Simulation summary

According to DFT (r2SCAN), Pt9AlSn2 [P4/mmm] has an energy of formation of -0.51 eV/atom.
According to DFT (LDA), Y2Ga4AlBN8 [Amm2] (remark: doubtful: it includes the strain energy of another functional's geometry) has an energy of formation of -0.99 eV/atom.
At the DFT-PBEsol level, VCr2Mn3 [P4/mmm] shows an energy of formation of -0.08 eV/atom.
At the BEEF-vdW level, LaCoGa6 [P4/mmm] shows an energy of formation of -0.39 eV/atom.
At the PET-OMAD-S (machine-learned potential) level, ZrScCu2Si2 [P2_1/m] shows an energy of formation of -0.73 eV/atom.
At the DFT (r2SCAN) level, KHg2Cl5 [Immm] shows an energy of formation of -1.03 eV/atom.
According to r2SCAN+rVV10, Mn6GaGe [P-6m2] has an energy of formation of -0.13 eV/atom.
At the RPA@r2SCAN level, RuCuZn2 [P4/mmm] shows an energy of formation of -0.15 eV/atom.
According to DFT (r2SCAN), Fe5Co4Si3 [Imm2] has an energy of formation of -0.37 eV/atom.
At the hybrid DFT (HSE06) level, Cs2Tl3I2Br3 [C2/m] shows an energy of formation of -1.28 eV/atom.
According to SevenNet-l3i5 (machine-learned potential), CoNiAg2 [P-6m2] has an energy of formation of 0.39 eV/atom.
According to DFT-PBEsol, Sr6Al2O [Fm-3m] has an energy of formation of -0.62 eV/atom.